## RbInZrBr6 (P-31c)
r2SCAN+rVV10 results
volume: 37.6 A^3/atom

## Ir5Ga4Al (P4/mmm)
r2SCAN results
per-atom electron population of the occupied Ir(5d) states: 8.1
occupied Ir 5d band centre relative to E<sub>F</sub>: -3.73 eV
per-atom electron population of the occupied Ga(4s) states: 1.0
occupied Ga 4s band centre relative to E<sub>F</sub>: -8.77 eV
per-atom electron population of the occupied Ga(4p) states: 2.2
occupied Ga 4p band centre relative to E<sub>F</sub>: -5.63 eV

## C<sub>10</sub>H<sub>15</sub>As<sub>5</sub>Cu<sub>2</sub>FeI<sub>2</sub> (No. 2)
r2SCAN+rVV10 shifted to the HSE06 gap results
refractive index in the long-wavelength limit: 2.27
optical dielectric constant: 5.15
RI at 589 nm: 2.48
static electronic birefringence: 0.165
birefringence value (Δn) at λ = 589 nm: 0.288
absorption threshold for vertical transitions at α = 1 μm⁻¹: 2.70 eV

## Ni<sub>3</sub>PtO<sub>2</sub>(BO<sub>3</sub>)<sub>2</sub> (No. 12)
r2SCAN+U results
mean Bader effective charge Q<sub>B</sub> of Ni: 1.38 e
mean Bader effective charge Q<sub>B</sub> of Pt: 1.60 e
mean Bader effective charge Q<sub>B</sub> of B: 2.41 e
mean Bader effective charge Q<sub>B</sub> of O: -1.32 e